Calculated properties

| Formula | Symmetry | lab value | Method | ΔEf [eV/atom] |
|---|---|---|---|---|
| BaAg2Se2 | I4/mmm | - | r2SCAN+rVV10 | -1.04 |
| Pt(NH3)2(OH)Cl·H2O | P21/c | - | r2SCAN+rVV10 | -0.68 |
| Nb₆PdPt intermetallic | Pm3̄ | - | r²SCAN | -0.31 |
| V₂NiPt₃ intermetallic | Pmm2 | - | r²SCAN | -0.53 |
| YIrAl | Pnma | - | r²SCAN | -1.01 |
| Ca₂Y intermetallic | Cmcm | - | r²SCAN | 0.07 |
| Cs₄TlCe₃Se₈ (cesium thallium cerium selenide) | R3̄m | - | r2SCAN+rVV10 | -1.69 |
| WIr₂Zn₂ intermetallic | Cmmm | - | r²SCAN | -0.25 |
| Hf₄Pd₇Ga₆ intermetallic | Im3̄m | - | r²SCAN | -0.68 |
| La₃BiO₄Br₄ | Pmm2 | - | r2SCAN+rVV10 | -2.82 |
| La₂YScSe₆ (lanthanum yttrium scandium selenide) | P2₁/c | - | r2SCAN+rVV10 | -2.23 |
| Cs₂NpBr₂Cl₄ | I4/mmm | - | r2SCAN+U | -2.17 |
| LiCaPuO₅ (lithium calcium plutonium oxide) | C2/c | - | r²SCAN | -2.65 |
| Li₅Ca₉(BO₃)₇F₂ | P1 | - | r²SCAN | -3.03 |
| La₅Bi₂O₁₂ (lanthanum bismuth oxide) | C2/m | - | r²SCAN | -2.79 |
| Sr2Au4Zn2Ga | I4/mmm | - | r²SCAN | -0.51 |
| In₂O₃ (indium oxide) | R3m | In2O3 (bixbyite, Ia-3): formation enthalpy = -926 kJ/mol, or -1.92 eV/atom | r²SCAN | -1.74 |
| Pr₄Mg₅Ge₆ (praseodymium magnesium germanide) | Cmc2₁ | - | r²SCAN | -0.71 |
| Ba2Pd4Ga3Ge | P-4m2 | - | r²SCAN | -0.69 |
| C₃₂H₄₀N₂O₄ | P1 | - | r2SCAN+rVV10 | -0.19 |
| Nb₂PtSe₆ (niobium platinum selenide) | C2/m | - | r2SCAN+rVV10 | -0.74 |
| SrIn intermetallic | I4/mmm | - | r²SCAN | -0.56 |
| Nb₂NiZn₃ intermetallic | P6₃/mmc | - | r²SCAN | -0.20 |
| TaRhPt4 | C2/m | - | r²SCAN | -0.52 |